Calculated properties

We ran r²SCAN on rhombohedral AlY4Zn3(10-10) surface (space group R-3m, No. 166) (7.2 Å slab) and found that its avg. NN distance rNN is 2.975 angstrom, its geometric slab thickness excluding atomic radii is 5.776 angstrom and its closest atom–atom distance is 2.871 angstrom. When monoclinic Au8GeSb4SiSn2 (space group C2/m, No. 12) is calculated with r²SCAN, the formation enthalpy is 0.03 eV/atom. When IrPdGe2 (space group Pmn21) is calculated with PBEsol, the density of states within about 0.2 eV of the Fermi energy is 0.183 states/eV per atom, the isotropic shear modulus μ (Hill approximation) is 79.92 GPa, the Hill Young's modulus EH is 208.2 GPa, the isotropic Poisson ratio (VRH) is 0.303, the polycrystalline longitudinal elastic wave velocity vl is 4.880 km s⁻¹ and the transverse wave speed cT in a polycrystalline solid is 2.596 km s⁻¹. We ran PBEsol on tetragonal CrMnSi2Y (space group I-4m2, No. 119) and found that its density of states within about 0.4 eV of the Fermi energy is 0.925 states/eV per atom, its spin polarization P close to the Fermi level is 12.81 % and its largest atomic spin magnetic moment is 1.908 Bohr magnetons. We ran HSE06 on the (0001) surface of Mn3Co (space group P63/mmc) (7.8 Å film) and found that its calculated electronic band gap is 0.00 eV. We ran PET-OMat-S (machine-learned potential) on monoclinic ordered Cs0.4Li0.6I(010) surface (space group C2/m, No. 12) (7.0 Å slab) and found that its surface energy σ is 0.10 J m⁻². When monoclinic Co2Fe(001) surface (space group C2/m, No. 12) (7.9 Å slab) is calculated with PBEsol, the electron work function is 4.39 eV. We ran vdW-DF-cx on orthorhombic C2HfN2Zr3 (space group Pmm2, No. 25) and found that its density of states within about 0.4 eV of the Fermi energy is 0.238 states/eV per atom.